Simulation summary

1. hydroxylated monoclinic HfO₂(1̄11) surface (2.3 terminal OH/nm², 2.3 bridging OH/nm²), surface Hf atom (bonded to 6 O, and to O of the adsorbate; 1.9 Å below the adsorbate-free surface's top heavy atom; one of 2 alike) beside the adsorbed product of the step Mo(CO)6 → Mo(CO)5* + CO, coverage 0.76 × 10¹⁴ cm⁻²: PBEsol ΔSCF on r2SCAN+rVV10 geometries (remark: its lab check passed, but had no case like this; the product may have lower forms; less sure for a transition metal in a compound) core-level Hf 4f7/2 binding-energy shift (relative to the substrate's own line) 0.16 eV